When the removal of one surface atom as H2O(g) on SiO2(101) (α-cristobalite, 4.9 single silanols per nm² as prepared) after adsorption of HCl to a coverage of 4.9 per nm² (lateral cell area of 1.63 nm²) is calculated with rev-vdW-DF2//r²SCAN+rVV10 (remark: not checked against measurements; an upper bound), the E_rem, lowest value among the sites found, any ligands sourced from the surface is 0.93 eV.
When the N-terminated NaCl-type TiN(111)/fcc Al(111) heterostructure (layers bottom-up, max. strain 3%, close-packed directions parallel) is calculated with r²SCAN + Landauer transport (remark: this method missed its lab check on sharp joins of pure metals; an idealized interface), the specific resistance (resistance × area) is 1.90 fΩ m², the mode-averaged reflection probability of electrons injected from the bottom TiN electrode is 71.3 %, the electron reflection coefficient R (mean), top Al side incidence is 71.2 % and the Landauer–Büttiker conductance per unit area is 0.3748 ×10¹⁵ S/m².
When a 180° ferroelectric domain wall lying in the (11-20) plane of wurtzite ZnSe (armchair IDB, ε11 = ε22 = -3% (3 = polar axis)) is calculated with GGA-PBEsol (remark: not checked against measurements), the domain wall energy is 201.3 mJ/m², the domain-wall migration barrier per unit area is 154.6 mJ/m² and the ΔP across the domain wall is 125.8 μC cm⁻².
When the gas-phase ion-pair formation e⁻ + HCHO → CH2⁺ + O⁻ + e⁻ is calculated with ωB97M-V//ωB97X-D3(BJ) (remark: not checked against measurements), the thermochemical reaction threshold ΔE(0 K) is 16.51 eV.
When an O atom (bonded to 1 In and 3 Zn; 3.44 Å from the defect) at interstitial H (charge -1; as H on metal; nearest metals Zn at 1.6 Å, Zn at 1.7 Å, Zn at 2.7 Å, Zn at 2.7 Å and Zn at 2.8 Å) in amorphous In-Zn oxide (In:Zn = 1:5) is calculated with HSE06 on r²SCAN geometries (remark: such values missed their lab check; a learned potential made the glass; usually not the lowest form at this charge; the sign means little, as η is near 1), the oxygen-17 quadrupolar coupling C_Q is -2.80 MHz.
When gaseous ZrCl3 (name: zirconium trichloride) is calculated with PBE0-D3(BJ)//ωB97X-D3(BJ) (remark: not checked against measurements; a ground state's spin is unsure), the adiabatic electron affinity Eea is 1.29 eV and the vertical detachment energy of the anion is 1.39 eV.
When the reaction [CHO2]* + MoCl5 → Cl* + [CHO2]MoCl4* at a full inhibitor layer of HCOOH (bound by HCOOH → CHO2* + ½ H2; 5.6 per nm²) on pristine TiN(100) (lateral cell area: 1.78 nm²) is calculated with r²SCAN+rVV10 (remark: not checked against measurements; from a constrained structure, not a true saddle), the ETS relative to the separated reactants is -0.60 eV.
When the ISF on (111) in a chemically disordered fcc Cu0.5Pt0.5 alloy (segregation-free) is calculated with r²SCAN (remark: rough), the excess volume of the fault per unit area is 0.04 Å.
We ran DFT-LDA on brookite TiO2 alloyed with Si on the Ti sublattice (1 Si per 8 formula units) (relaxed to zero stress) (remark: the same calculation in r2SCAN+rVV10 missed its lab check; these methods wrongly put other TiO2 phases below rutile; the brookite cell's phonons weren't tested) and found that its total energy with respect to the rutile phase is -34.4 meV per formula unit.
We ran binary-encounter-Bethe (BEB) theory on Hartree-Fock orbitals with an ωB97M-V threshold on gaseous ZrCpF3 (name: (cyclopentadienyl)trifluorozirconium) (remark: not checked against measurements; Hartree-Fock's electronic state may differ from DFT's) and found that its total electron-impact ionization cross section Q_ion(70 eV) is 15.2 Å², its total electron-impact ionization cross section Q_ion(100 eV) is 15.5 Å², its total electron-impact ionization cross section Q_ion(200 eV) is 13.3 Å², its total electron-impact ionization cross section Q_ion(500 eV) is 8.28 Å² and its total electron-impact ionization cross section Q_ion(1000 eV) is 5.16 Å².
When wurtzite Al0.67Sc0.33N alloyed with Y at 8.33% of the cation sites ((0001)-oriented film at +1% biaxial strain, single Al28Sc16Y4N48 special quasirandom structure) is calculated with r²SCAN+rVV10 (remark: not checked against measurements), the open-circuit longitudinal sound velocity along the c axis is 8.20 km/s.
We ran HSE on the monoclinic P21/c phase of Hf0.5Zr0.5O2 with 1.56% uncompensated vacancies on the O sublattice (unstressed, disorder represented by a single Hf16Zr16O63 quasirandom cell) (remark: not checked against measurements) and found that its shortest axis of the pseudocubic unit cell is 5.138 Å, its middle pseudocubic lattice parameter is 5.187 Å and its longest edge of the pseudocubic cell is 5.307 Å.
We ran r²SCAN on HSE06 geometries on a pair made of a magnesium atom occupying a hafnium lattice site and a nitrogen atom occupying an oxygen lattice site in m-HfO2 (charge +2, spin 1/2, on the O site with 3 Hf at a mean 2.08 Å, about C1 symmetry, nucleus: Hf with 7 O at 2.07 to 2.26 Å, 3.31 Å from the atom with the most spin) and found that its spin-up minus spin-down electron count in the atom's Voronoi cell is 0.010 electrons.
When the aqueous conversion of [MoCl(OH)5]²⁻ (octahedral, triplet) to [MoOCl(OH)3]²⁻ (trigonal bipyramidal, triplet) (balancing H2O in the liquid state) is calculated with LC-ωPBE-D3(BJ)/SMD//B3LYP-D4 with no outer waters (remark: not checked against measurements), the change in standard Gibbs free energy at 25 °C is 20.9 kJ/mol.
When the reaction Al(CH3)3Cl* + MoOCl2* → Al(CH3)2Cl* + MoO(CH3)Cl2* on Mo(110) is calculated with harmonic transition-state theory on optB88-vdW//rev-vdW-DF2 (remark: the same calculation in rev-vdW-DF2 missed its lab check on barriers; a bond is so stretched that an adsorbate may be little more than its pieces; close to its periodic image, so may depend on the cell's size; a lower path, on which other bonds change too, may exist; only an estimate, as no saddle converged), the log10 kb (s⁻¹ per site, unit coverages) at 300 °C is 2.9.
We ran optB88-vdW//r²SCAN+rVV10 on RuO4 adsorbed on disordered RuO2 layer on Ru(0001), with 3.8 OH per nm² (a model of ruthenium's native oxide) (lateral cell area: 1.57 nm²) (remark: not checked against measurements; a structure isn't fully relaxed; includes a rearrangement of the surface; its electronic state is in doubt; one patch of a glass that a learned potential made) and found that its adsorption energy of the intact molecule, negative when bound is -1.82 eV.
When a single molybdenum adatom on Cu(100) whose surface layer is a quarter Mn is calculated with r²SCAN+rVV10 (remark: not checked against measurements; functionals disagree on its spin; the added element's arrangement is assumed), the surface exchange barrier is 0.821 eV.
When wurtzite AlN with substitutional Ti (4.17% of cations) and substitutional C (4.17% of anions) (unstressed, disorder represented by a single Al46Ti2C2N46 quasirandom cell) is calculated with r²SCAN, the open-circuit longitudinal sound velocity along the c axis is 10.85 km/s.
When the gas-phase reaction Al(OMe)3 + H2S → Al(OMe)2(SH) + MeOH is calculated with CCSD(T)//PBE0-D3(BJ) (remark: not checked against measurements), the reaction enthalpy change, ΔH_rxn (298 K) is 24.1 kJ/mol.
We ran r²SCAN on Zn on Y's site in cubic Y2O3 (Ia-3) (charge -1, on the Y site with 6 O at 2.28 Å, atom: Y with 6 O at 2.23 to 2.34 Å, 3.4 Å from the defect) and found that its ground-state q_Bader(Y) is 2.20 e and its Bader charge difference Δq of Y (defective minus pristine crystal) is 0.00 e.
When the gas-phase reaction SnH3(tBu) → SnH4 + Me2C=CH2 is calculated with r²SCAN-D4//PBE0-D3(BJ) (remark: not checked against measurements), the ΔH^‡(298 K), single step is 319.1 kJ/mol.
When the reaction N-H* + AlMe2(OiPr) → N-AlMe2* + iPrOH (AlMe2(OiPr) = isopropoxodimethylaluminium) on amorphous Si3N4 with 4.3 NH2 and 4.3 NH per nm² (1.16 nm² cell, gas at 10 Pa) is calculated with transition-state theory on rev-vdW-DF2//r²SCAN+rVV10 (remark: this method missed its lab check on sticking probabilities; a lower path may exist; its edge-sharing tetrahedra may be unusually reactive; one patch of a glass that a learned potential made; the slab has a lower form), the log10 of the net rate per site in s⁻¹ at 150 °C, ignoring competing reactions is 4.2, the log10 of the net rate per site in s⁻¹ at 250 °C, ignoring competing reactions is 4.3, the log10 of the net rate per site in s⁻¹ at 350 °C, ignoring competing reactions is 4.3 and the log10 of the net rate per site in s⁻¹ at 450 °C, ignoring competing reactions is 4.0.
When the reaction H2S(g) → S(surface) + H2(g) on initially bare Ru(0001), after adsorbing 7.9 S per nm² (0.76 nm² cell) is calculated with rev-vdW-DF2//r²SCAN+rVV10 (remark: r2SCAN+rVV10 missed its lab check), the mean reaction energy between zero coverage and this coverage is -2.24 eV.
We ran r²SCAN molecular dynamics on the recoil ejection of SiH from the surface of Si(110), with one H on each top Si atom (kick 25° from the outward normal at a random open azimuth to the group SiH as a whole, which has 3 Si-Si bonds to the surface and whose Si lies 1.22 Å below the highest atom, 1.25 nm² cell at 0 K, one trajectory after a recoil of 11.61 eV) and found that its PE gain (t = 66.26 fs) is 7.71 eV, its PE gain (t = 81.82 fs) is 8.11 eV and its PE gain (t = 100.91 fs) is 7.74 eV.
When the reaction 1/2 [RhCl(PF3)2]2(g) + 1/2 SiH4(g) → Rh(s) + 2 PF3(g) + 1/2 SiCl2(g) + H2(g) is calculated with r²SCAN+rVV10//rev-vdW-DF2 (remark: this method missed its lab check, putting depositions too far uphill), the ZPE-uncorrected reaction energy (electronic energies only) is 1.67 eV, the thermodynamic driving force as ΔG of reaction at 200 °C, each gas at 1 bar is -0.35 eV, the thermodynamic driving force as ΔG of reaction at 300 °C, each gas at 1 bar is -0.73 eV and the thermodynamic driving force as ΔG of reaction at 400 °C, each gas at 1 bar is -1.10 eV.
When the reaction chain-C6* → CCCC* + C2* on Si-terminated PtSi(011) (axes b < a < c) (chain-C6: a chain of bare carbon atoms) is calculated with harmonic transition-state theory on rev-vdW-DF2 (remark: this method missed its lab check on barriers), the lg(k_fwd/s⁻¹) at 200 °C is -8.0, the lg(k_fwd/s⁻¹) at 300 °C is -4.4, the lg(k_fwd/s⁻¹) at 400 °C is -1.9 and the log10 kb (s⁻¹ per site, unit coverages) at 300 °C is 3.4.
When the sublimation Zr2(NMe2)6I2(s) → Zr2(NMe2)6I2(g) (molecular crystal, sp. gr. P-1, Z(primitive) = 2) is calculated with rev-vdW-DF2 (remark: this method missed its lab check on differences between like compounds; this functional's sublimation energies depend on the pseudopotentials), the static sublimation energy without vibrational contributions is 160.5 kJ/mol, the molar enthalpy of sublimation at T = 298 K, taken as the electronic sublimation energy minus 2RT is 155.6 kJ/mol, the crystal dissociation energy into unrelaxed monomers is 175.6 kJ/mol and the molecular relaxation energy (gas-phase minimum minus isolated molecule at its crystal geometry) is -15.1 kJ/mol.
We ran PBE0-D3(BJ) on the gas-phase reaction SiH2I2 + HF → SiH2FI + HI and found that its reaction enthalpy change, ΔH_rxn (298 K) is -39.7 kJ/mol and its molar reaction entropy Δ_rS_m at 298 K and 1 bar is 8 J/(mol K).
We ran ωB97X-D3(BJ) on gaseous SnFCl3⁺ (doublet, cation of: trichlorofluorotin) and found that its zero-point vibrational energy is 0.154 eV, its minimum harmonic frequency ω_min is 79 cm⁻¹ and its highest harmonic vibrational frequency is 718 cm⁻¹.
We ran HSE06 on r²SCAN geometries on O substituting for As at the (110) antiphase boundary in AlAs (F-43m) (after in-plane rigid-body translation from the ideal configuration, in the +1 charge state) (remark: not checked against measurements; the cell has little or no gap; the reference site may not be converged; the charge may not stay on the guest) and found that its E_seg at the site nearest the fault plane, negative for binding is -0.123 eV.
When a hydrogen atom occupying an arsenic lattice site in zinc-blende GaAs (F-43m) (charge-neutral defect, H relaxed from the lattice site to an interstitial-like position next to a vacancy) is calculated with HSE (remark: from a small supercell, whose images affect the defect strongly; rough, as an atom is too loosely held to be harmonic), the H–Ga stretching force constant for the nearest Ga among the neighbors of H and of its initial site is 10.8 eV/Å², the spring constant for stretching between hydrogen and each of the 2nd through 3rd closest gallium atoms adjacent to it or to its initial position is 0.0 eV/Å², the H–Ga stretching force constant for the 4th nearest Ga among the neighbors of H and of its initial site is -0.6 eV/Å² and the H–As bond-stretching force constant k (2 closest As among the neighbours of H and of its original site) is 0.8 eV/Å².
We ran GGA-PBEsol on an isolated Ti adatom on Al(111) (remark: the same calculation in r2SCAN+rVV10 missed its lab check on metal adatoms) and found that its adatom binding energy relative to the free atom (negative = bound) is -3.709 eV.